DFT results

the gas-phase dissociative electron attachment e⁻ + GaMe3(NHMe2) → GaMe3⁻ + HNMe2 was studied in B2GP-PLYP-D3(BJ)//ωB97X-D3(BJ) (remark: not checked against measurements), where its thermochemical threshold energy at 0 K equals 1.10 eV.
Within ωB97M-V//ωB97X-D3(BJ), the gas-phase dissociative electron attachment e⁻ + AsOCl → AsCl⁻ + O (remark: not checked against measurements) is found to have a thermochemical threshold energy at 0 K of 3.81 eV.
the gas-phase dissociative electron attachment e⁻ + ZnMe(SiH3) → Zn(SiH3)⁻ + CH3 was studied in ωB97M-V//ωB97X-D3(BJ) (remark: not checked against measurements), where its thermochemical threshold energy at 0 K equals 1.75 eV.
Within PBE0-D3(BJ)//ωB97X-D3(BJ), the gas-phase dissociative electron attachment e⁻ + SiH2(OEt)2 → SiH2(OEt)⁻ + OEt (remark: not checked against measurements; a structure keeps a stray imaginary mode) is found to have a thermochemical threshold energy at 0 K of 3.48 eV.